According to harmonic transition-state theory on optB88-vdW//rev-vdW-DF2, the reaction SiH3Cl* → SiH2Cl* + H* on Ni/Si-terminated NiSi(111) precovered with 1.9 (Cp) per nm² (slab cell with a surface area of 1.54 nm²) (remark: the same calculation in rev-vdW-DF2 missed its lab check on clean surfaces' barriers; an adsorbed state may be short-lived; the surface itself rearranges) has a log10 of the forward rate constant in s⁻¹ (200 °C) of 9.9, a log10 of the forward rate constant in s⁻¹ (300 °C) of 10.3 and a log10 of the forward rate constant in s⁻¹ (400 °C) of 10.6. At the RPBE ΔSCF on r2SCAN+rVV10 geometries level, an N atom (bonded to 2 C and Mo, and to Cu of the surface; one of 2 alike) of intact adsorbed Mo(NtBu)2(NMe2)2 on clean Cu(111) surface (0.67 nm⁻² coverage) (remark: not checked against measurements) shows a core-level N 1s binding-energy shift (relative to N bonded to 2 C and Mo in gaseous Mo(NtBu)2(NMe2)2, after adding the adsorbate-free surface's work function) of 0.24 eV. At the RPBE on r2SCAN geometries level, substitutional vanadium on an nickel site in a-Ni50Ta50 (average over sites) (remark: not checked against measurements; a learned potential made the glass; only 1 site gave a value; sites were chosen for an easy hop of the host's atom) shows a barrier to hop into a neighbouring Ni vacancy of 2.00 eV. At the transition-state theory on r2SCAN+rVV10 level, the reaction O-H* + InMe3 → O-InMe2* + CH4 (first ligand exchange) on hydroxylated m-ZrO2(-111) (2.3 terminal OH, 2.3 bridging OH and 2.3 H2O per nm²) (in-plane supercell area 1.33 nm²) (remark: this method missed its lab check on barriers) shows a log10 of the rate of crossing the barrier in s⁻¹ (from the gas at 1 Torr, per free site, 300 °C) of 4.4 and a log10 of the rate of crossing the barrier in s⁻¹ (from the gas at 1 Torr, per free site, 400 °C) of 3.7. At the r2SCAN+rVV10 level, AsH3/hydroxylated bixbyite Y2O3(111), bridging OH density 3.1 nm⁻² (molecular adsorption, coverage 0.52 nm⁻²) shows a shortest bond from adsorbate As to surface Y of 3.35 Å and a largest change in As-H bond length on adsorption of 0.005 Å. At the optB88-vdW//rev-vdW-DF2 level, the reaction Ru(cymene)(tmm)* → Ru(cyclo[C(C(CH3)2)CHCHC(CH3)CHCH])(tmm)* + H* on Ru(0001) precovered with 7.5 NH per nm² (1.59 nm² cell, cymene: p-cymene, tmm: trimethylenemethane) (remark: the same calculation in rev-vdW-DF2 missed its lab check on clean surfaces' barriers; the layer has a lower arrangement that the search missed; it binds differently on the clean surface) shows an energy of the transition state less that on the clean surface, both relative to the gas of 1.47 eV. At the DD-PBE0 on HSE06 geometries level, a Sc_Hf center in HfO2 (hafnia) in No. 29 (charge +1, spin 1, about C1 symmetry, nucleus: Sc with 7 O at 2.08 to 2.28 Å, part of the defect, 2.15 Å from the atom with the most spin) (remark: a lower, rearranged state exists; the electron may be partly the host's own) shows a net spin on the atom (in its Voronoi cell) of -0.018 electrons. According to r2SCAN+rVV10, a Mg adatom on Ir(111) (remark: this method missed its lab check on barriers) has a hopping diffusion barrier in the easiest direction of 0.128 eV. According to r2SCAN molecular dynamics, the recoil ejection of Al(OH) from the surface of AlN(10-10) with every top-layer Al capped by one OH group and every top-layer N capped by one H (single trajectory, recoil energy 15.55 eV, whole Al(OH) group kicked along the outward surface normal, 3 Al–N bonds to the surface, group's Al atom 2.16 Å below the topmost atom, 0.93 nm² cell, 0 K) has a force pulling the Al(OH) back (at 6.57 fs) of 5.44 eV/Å, a force pulling the Al(OH) back (at 13.5 fs) of 6.60 eV/Å, a force pulling the Al(OH) back (at 21.32 fs) of 6.00 eV/Å, a force pulling the Al(OH) back (at 31.78 fs) of 4.83 eV/Å, a force pulling the Al(OH) back (at 43.78 fs) of 2.91 eV/Å and a force pulling the Al(OH) back (at 58.78 fs) of 1.97 eV/Å. According to RPBE, interphase-boundary diffusion of S along coincidence-matched Cu(111)/O-terminated α-quartz SiO2(0001) (4:1 surface unit cells, twist angle 0°, in-plane strain in SiO2 of 2.8% and 2.8%) (remark: the same calculation in r2SCAN missed its lab check; an idealized interface) has a segregation energy from its most stable site in bulk Cu (negative if bound) of -0.99 eV. At the r2SCAN+rVV10//rev-vdW-DF2 level, dissociation of adsorbed SiC into adsorbed C and Si atoms on the Al/Co-terminated CoAl(110) surface (remark: not checked against measurements; the slab's lower magnetic state isn't used) shows a reaction energy (each species adsorbed separately) of -0.94 eV. According to HSE06 ΔSCF on r2SCAN+rVV10 geometries, an N atom (in a molecule with no bond to the surface; bonded to C and Mo; one of 2 alike) of intact adsorbed Mo(NtBu)2(NMe2)2 on hydroxylated α-cristobalite SiO2(101) (single silanols, 4.9 OH/nm²) (0.61 nm⁻² coverage) (remark: not checked against measurements) has a core-level N 1s binding-energy shift (relative to N bonded to C and Mo in gaseous Mo(NtBu)2(NMe2)2) of 1.01 eV. According to HSE06 on r2SCAN geometries, a Zn atom (bonded to 5 O; 3.92 Å from the defect) at an O vacancy holding two H (charge 0; as two H on metals; the missing O was bonded to 2 In and 2 Zn; nearest metals Zn at 1.9 Å, In at 2.2 Å, In at 2.5 Å, Zn at 2.7 Å and Zn at 3.6 Å) in amorphous In-Zn oxide (In:Zn = 1:5) (remark: such values missed their lab check; a learned potential made the glass) has a quadrupole coupling C_Q of ⁶⁷Zn of 7.4 MHz. At the ωB97M-V/SMD//B3LYP-D4 level, the Cd(OH)(H2O)2-TeH + H2O2 reaction in water (Cd–Te bond oxidation, cluster model of CdTe) (multistep oxidation in 1 M etchant with 3 extra explicit solvent waters) (remark: this method missed its lab check; the change with temperature is unreliable; B3LYP-D4 and ωB97M-V disagree, so the saddle may be misplaced; probably too high, as this functional overestimates saddles with a long O-O bond; the metal has fewer neighbors than in many solids, so may react far more easily than its film; the metal may hold too few waters; ωB97M-V's barriers on metals are below measured ones) shows a Gibbs energy barrier at 80 °C (largest rise from the reactants or any minimum reached first, even off the path) of 104.9 kJ/mol and a log10 of the Eyring rate per bond in s⁻¹ (80 °C, 1 mol/L of etchant) of -2.6. According to HSE06 ΔSCF on r2SCAN+rVV10 geometries, a B atom (bonded to 4 H and B; 2.9 Å above the adsorbate-free surface's top heavy atom) of intact adsorbed B2H6 on pristine (0001) facet of β-phase Si3N4 (0.67 nm⁻² coverage) (remark: not checked against measurements; the surface is metastable, as it has a lower form; at best metastable, as a reacted form is lower) has a core-level B 1s binding-energy shift (relative to B bonded to 4 H and B in gaseous B2H6) of -0.65 eV. At the r²SCAN level, the In_Zn–Li_Zn center in cubic zinc(II) selenide (charge 0, Cs symmetry, local vibrational mode: the highest of 3) shows a harmonic wavenumber of 403 cm-1, a harmonic wavenumber (64-site cell, one k-point) of 405 cm-1 and a harmonic wavenumber (⁶Li in place of ⁷Li at the defect's Li) of 434 cm-1. According to DD-r2SCAN, a Te_O center in bixbyite indium(III) oxide (spin-polarized, total moment 1 μB at charge state +3 and 0 μB at charge state +2, not the lowest-energy structure but a metastable one at charge state +2) (remark: it has rearranged away from the named sites; one charge is never the lowest (negative U); the host also self-traps holes; such values missed their lab check) has an emission width at 0 K (hole capture at charge +2) of 0.40 eV. According to ωB97M-V//r2SCAN+rVV10, the ligand transfer F* + GaCl3 → Cl* + GaFCl2, which hands Cl to a top Al atom (originally bonded to 3 O and 3 F) on fluorinated alpha-Al2O3(0001), 15.3 F/nm² (1.37 nm² slab cell) (remark: not checked against measurements) has an adsorption energy before reaction (negative if bound) of -0.41 eV and a reaction energy (from the separated reactants to the separated products, in the surface's lowest form found) of 1.43 eV. According to r2SCAN+rVV10, the reaction H2S → SH* + H* (dissociative adsorption) on W(110)-(2×1)-O surface (0.5 ML, threefold hollow sites) (in-plane supercell area 1.13 nm²) has a H-S distance at the transition state (a bond that the reaction breaks) of 1.42 Å and a lower bound on the transition state's imaginary frequency of 131 cm-1. At the r2SCAN with half a core hole level, an O atom (neighbours Ga at 1.95 Å (which has 4 O), Ga at 1.99 Å (4 O), Zn at 2.11 Å (5 O), In at 2.33 Å (5 O); 1.64 Å from the defect) at an O vacancy (charge +2; the missing O was bonded to 2 In, 1 Ga and 1 Zn; nearest metals Ga at 1.6 Å, Zn at 1.9 Å, In at 2.5 Å, In at 2.7 Å and In at 3.3 Å) in amorphous 2:1:2 indium-gallium-zinc oxide (broadening of 1 eV, energy axis shifted so the ZnO peak matches experiment) (remark: not checked against measurements; a learned potential made the glass; includes a lasting rearrangement of the glass) shows a peak cross-section of the O K-edge absorption (1st of 2 peaks) of 1.35 Mb and a peak cross-section of the O K-edge absorption (2nd of 2 peaks) of 0.68 Mb. At the HSE06 on r2SCAN geometries level, an In atom (bonded to 5 O; 3.01 Å from the defect) at interstitial H (charge -1; as a hydroxyl; nearest metals Ga at 2.5 Å, Zn at 2.5 Å, In at 3.0 Å, In at 3.0 Å and Ga at 3.0 Å) in amorphous In-Ga-Zn oxide (In:Ga:Zn = 1:3:6) (remark: such values missed their lab check, which had only other elements; a learned potential made the glass; it may ionize in a larger cell; metals trap two of the electrons, and in HSE06 such forms are almost never as stable as charge +1) shows a quadrupole coupling C_Q of ¹¹⁵In of -226 MHz. At the r²SCAN level, an O atom (bonded to 3 In; 3.25 Å from the defect) at interstitial H (charge -1; as H on metal; nearest metals Ga at 1.8 Å, In at 2.1 Å, In at 2.3 Å, In at 3.0 Å and Ga at 3.3 Å) in amorphous In-Ga oxide (In:Ga = 1:1) (remark: such values missed their lab check; a learned potential made the glass; usually not the lowest form at this charge) shows a quadrupole coupling C_Q of ¹⁷O of 4.89 MHz and a field-gradient asymmetry η of 0.69. According to LAK on r2SCAN geometries, heavily thallium-doped Si3Ge (P-4m2) with 4.17% silicon-site substitution (1.5×10²¹ cm⁻³) (chemically ordered alloy, supercell of neutral dopants, mm2 dopant site with 2 Si and 2 Ge nearest neighbors, lattice constants from undoped r2SCAN, SOC not included) (remark: not checked against measurements; another form is close in energy, and other methods may prefer it) has a shift of the valence band edge on doping (aligned at the host's cores) of 0.386 eV, a spectral weight kept by the valence band edge of 77 %, a share of the valence band edge on Tl of 11 %, a shift of the conduction band edge on doping (aligned at the host's cores) of 0.095 eV, a spectral weight kept by the conduction band edge of 95 % and a share of the conduction band edge on Tl of 1.8 %. At the rev-vdW-DF2//r2SCAN+rVV10 level, the reaction H* + H* → H2(g) (recombinative desorption) at two bonded surface atoms (In-H and P-H) on otherwise clean 2×2 reconstruction of the InP(111)A face (in-plane supercell area 1.80 nm²) (remark: r2SCAN+rVV10 missed its lab check on barriers; a higher saddle may lie on the way) shows an activation barrier of 1.48 eV and a reverse barrier (from the adsorbed products) of 1.56 eV.